Simulation summary

Formula & Space group & Case & Method & Remark & θ_D^el [K] & experimental value \\
\hline
orthorhombic ordered Al0.875Ga0.125P0.25As0.75 & #25 & - & GFN1-xTB (tight binding) & - & 345.7 & - \\
monoclinic Y3CoC4 & #12 & on the lattice of Ca3CoC4 & r²SCAN & - & 345.3 & - \\
VPtGe & P21/m & - & GGA-PBEsol & - & 346.2 & - \\
monoclinic Hf2PtSi2 & #12 & - & GGA-PBEsol & - & 322.3 & - \\
trigonal MgCd3Zn2S6 & #156 & - & GGA-PBEsol & - & 260.1 & - \\
tetragonal ordered NaIn0.5Al0.5S2 & #82 & - & GGA-PBEsol & - & 228.0 & - \\
rhombohedral InScO3 & #160 & - & GGA-PBEsol & - & 468.4 & - \\
L12 MnPt3 & - & - & GGA-PBEsol & - & 326.5 & - \\
trigonal AgScSe2 & #156 & - & GGA-PBEsol & - & 206.0 & - \\
triclinic C20H10I8O4 & #2 & - & rVV10 & - & 169.1 & - \\
orthorhombic molybdenum digermanide & - & - & GGA-PBEsol & - & 499.6 & - \\
tetragonal HfNi2Zn & #123 & - & LDA & - & 320.2 & - \\
orthorhombic MgGa2GeN4 & #25 & - & r²SCAN & - & 626.5 & - \\
TiFe4In & F-43m & - & r²SCAN & doubtful & 443.1 & - \\
orthorhombic HfTe3Se & #40 & - & r²SCAN & - & 198.0 & - \\
orthorhombic BaAgNaSe2 & #67 & - & HSE12+SOC & - & 184.6 & - \\
trigonal Ca2PbO3 & #164 & - & r²SCAN & - & 432.6 & - \\
Sn4GeSi3 & Cm & - & SevenNet-0 (machine-learned potential) & - & 188.9 & - \\
orthorhombic ZrNbMo2Si2 & #31 & - & GGA-PBEsol & - & 501.0 & - \\
Hf3AlAs & Cmcm & - & r²SCAN & - & 266.1 & - \\
tetragonal Ag2AuAl & #123 & - & GGA-PBEsol & - & 222.6 & - \\
Mo3Ru4Co & Cmm2 & - & HSE & - & 455.1 & - \\
monoclinic Sr2Ca3Pt2 & #12 & - & GGA-PBEsol & - & 185.1 & - \\
orthorhombic Zr2WGe6 & #21 & - & GGA-PBEsol & - & 443.5 & - \\
hexagonal stannous selenide & #187 & - & LDA & - & 177.1 & SnSe (phase not stated): Debye temperature 210 K (80 K) \\
orthorhombic CaIrGaSn & #36 & - & GGA-PBEsol & - & 261.0 & - \\
monoclinic La3Ru2Zn4 & #12 & - & r²SCAN & - & 197.1 & - \\
Sc4ZrFe5 & P4/mmm & at 6 GPa & r²SCAN & - & 393.6 & - \\
monoclinic Al3BNP3 & #8 & - & GGA-PBEsol & - & 628.0 & - \\
HfTi2PdNi3Sb4 & Pm & - & GGA-PBEsol & - & 288.8 & - \\
Sr2Ir & C2/m & - & PET-OMAD-S (machine-learned potential) & - & 160.7 & - \\
trigonal ordered Na0.5Li0.5NbS2 & #164 & - & GGA-PBEsol & - & 472.3 & - \\